{"compound": "amorphous SiO2 with 4.1 OH per nm²", "system": "reaction O-H* + Mo(MeCp)(CO)2(NO) → O-Mo(CO)2(NO)* + MeCpH (Mo(MeCp)(CO)2(NO) = dicarbonyl(methylcyclopentadienyl)(nitrosyl)molybdenum) at a full inhibitor layer of (dimethylamino)trimethylsilane (bound by SiMe3(NMe2) + H* → SiC3H9* + C2H7N; 2.8 per nm²), less one molecule per cell,, 1.45 nm² cell, gas at 10 Pa", "method": "transition-state theory on r²SCAN+rVV10", "remark": "not checked against measurements; from a constrained structure, not a true saddle; includes a rearrangement of the surface; one patch of a glass that a learned potential made; the slab has a lower form; with estimated vibrations", "log10 of the net rate per site in s⁻¹, ignoring competing reactions (150 °C)": -7.7, "log10 of the net rate per site in s⁻¹, ignoring competing reactions (250 °C)": -6.4, "log10 of the net rate per site in s⁻¹, ignoring competing reactions (350 °C)": -5.6}
{"compound": "bare W(110)", "system": "reaction Hf(NMe2)4 → C8H23HfN4* + H* (by C-H scission; Hf(NMe2)4 = tetrakis(dimethylamido)hafnium) at a full inhibitor layer of phenylphosphonic acid (bound by PhPO3H2 → PC6H6O3* + ½ H2; 2.0 per nm²), 1.48 nm² cell", "method": "r²SCAN+rVV10", "remark": "an unconfirmed saddle; other bonds change too", "reacting C-H distance at the transition state [Å]": 1.80, "reacting H-W distance at the transition state [Å]": 1.93, "reacting C-W distance at the transition state [Å]": 3.11}